Calculations on HoVB4 in Pbam with DFT-PBEsol yield a plasma energy (a) of 1.4 eV, a plasma energy (b) of 1.6 eV and a plasma energy (c) of 2.2 eV.